V_N–H complex near the pseudomorphic Al0.25Ga0.75N/GaN(0001) interface, 1.0 Å into the Al0.25Ga0.75N from interface 1, the Ga face, (0001), of GaN against Al0.25Ga0.75N
functional: r²SCAN
remark: one site in one model; a metastable level in HSE06; the passivant doesn't stay bonded at the defect; the same calculation in HSE06 missed its lab check
E(+2/+1) − EV, with EV of GaN: 1.92 eV

wurtzite BeO, gallium atom occupying a beryllium lattice site, charge state -1, free-carrier scattering neglected, defect concentration 1 × 10²⁰ cm⁻³, directionally averaged
functional: PBEsol (partly with r2SCAN force constants) + T-matrix and Boltzmann transport
remark: the same calculation in r2SCAN missed its lab check on dopants that give free carriers; the defect's scattering is probably a little low
κ_lat at 300 K with the defect modeled as a pure force-constant perturbation: 135 W/m·K

dissociation of adsorbed CH3C into adsorbed CH2C and H on the Al/Ru-terminated RuAl(110) surface
functional: harmonic transition-state theory on r2SCAN+rVV10//rev-vdW-DF2
remark: the same calculation in rev-vdW-DF2 missed its lab check on barriers; the slab's lower magnetic state isn't used
log10 of the rate constant of the forward reaction in s⁻¹ at 200 °C: 6.9
log10 of the rate constant of the forward reaction in s⁻¹ at 300 °C: 7.9
log10 of the rate constant of the forward reaction in s⁻¹ at 400 °C: 8.6
log10 of the site-normalized backward rate constant in s⁻¹ at unit coverages, 300 °C: 7.9

the reaction Ru(CH2CHCHCH2)(PhEt)* → Ru(CH2CHCCH2)(PhEt)* + H* on Ru(10-15) precovered with 11.8 H per nm², 1.69 nm² cell, PhEt: ethylbenzene
functional: RPBE//rev-vdW-DF2
remark: an adsorbate's ring lies on the surface, and has nearly left its metal
forward activation barrier from the adsorbed reactant: 0.86 eV

gas-phase addition W((CH3)3CN)2(N(CH3)2)2 + H2 → WH((CH3)3CNH)((CH3)3CN)(N(CH3)2)2
functional: transition-state theory with Eckart tunneling on PBE0-D3(BJ)//ωB97X-D3(BJ)
remark: not checked against measurements; may be far slower at low pressure
log₁₀ of the second-order rate constant (cm³ molecule⁻¹ s⁻¹) in the infinite-pressure limit at 100 °C: -31.0
log₁₀ of the second-order rate constant (cm³ molecule⁻¹ s⁻¹) in the infinite-pressure limit at 200 °C: -27.4
log₁₀ of the second-order rate constant (cm³ molecule⁻¹ s⁻¹) in the infinite-pressure limit at 300 °C: -24.8
log₁₀ of the second-order rate constant (cm³ molecule⁻¹ s⁻¹) in the infinite-pressure limit at 400 °C: -23.0

pristine W(110), band of the C-O stretch of O bonded to C and W (mixed with the antisymmetric deformation of CH3 bonded to C; the higher in wavenumber of 2 such; one mode per cell) at the reacting site after the step Ru(dmbd)(CO)3 → Ru(dmbd)(CO)2* + CO* (dmbd = 2,3-dimethylbutadiene), lateral cell size 1.1 nm²
functional: rev-vdW-DF2
remark: such values missed their lab check in r2SCAN+rVV10; the product may have lower forms
wave number (harmonic): 1410 cm-1

gaseous Mg(EtCp)(NH2)⁺, doublet, cation of: amido(ethylcyclopentadienyl)magnesium
functional: ωB97X-D3(BJ)
ZPVE: 4.483 eV

the gas-phase silylation Ga(CH3)3 + Si2Cl6 → Ga(SiCl3)(CH3)2 + SiCl3CH3
functional: ωB97M-V//ωB97X-D3(BJ)
remark: not checked against measurements
H(TS) − H(separated reactants) at 298 K on the singlet (S = 0) surface: 103.4 kJ mol⁻¹

aqueous-phase scission of the silicon–germanium bond in Si(GeH3)(OH)2-GeH3 (a molecular model for SiGe) by HF, 4 extra explicit H2O, [etchant] = 1 M, associative pathway
functional: ωB97M-V/SMD//B3LYP-D4
remark: this method missed its lab check; ωB97M-V's barriers for Ge and SiGe are far above those from measured etch rates
largest free energy barrier at 25 °C measured from the reactants or any preceding minimum: 52.8 kJ mol⁻¹
log10 of the Eyring rate constant per bond (s⁻¹) at 25 °C and 1 M etchant: 3.5
log_10 of the per-bond second-order Eyring rate constant (M⁻¹ s⁻¹) at 25 °C in the dilute limit: 3.5

pristine NiSi(010) in the Pnma setting with b as the smallest lattice parameter, C atom (bonded to H and 2 C, and to Si of the surface) of intact adsorbed Ru(EtCp)2, at a coverage of 0.44/nm²
functional: RPBE ΔSCF on r2SCAN+rVV10 geometries
remark: its lab check passed, but had no case like this; the thin slab distorts; the surface is metastable, as it has a lower form; partly dissociated, with a bond stretched by over 18%
BE(C 1s) relative to the Fermi edge with single-line experimental calibration: 284.20 eV

TiN(111) capped by a complete NH layer occupying the next N layer's sites, reaction N-H* + SiH2(NEt2)2 → N-SiH2(NEt2)* + HNEt2 (first ligand exchange), 0.93 nm² slab cell
functional: r2SCAN+rVV10
zero-point correction to E_ads before reaction: 0.01 eV
ZPE contribution to the overall reaction energy, with reactants and products both at infinite separation: 0.06 eV

gas-phase dissociative ionization e⁻ + Nb(O)HEt2 → Nb(O)HEt⁺ + C2H5 + 2 e⁻
functional: B2GP-PLYP-D3(BJ)//ωB97X-D3(BJ)
remark: not checked against measurements
thermodynamic energy threshold E_thr at 0 K: 9.89 eV